| Crystal | Space group | Case | Functional | Biaxial modulus (at small strain) [GPa] |
|---|---|---|---|---|
| Al3Sc | Pm-3m | L12 structure, in biaxial tension in (100), equal strains in the plane, free along its normal | r²SCAN | 230 |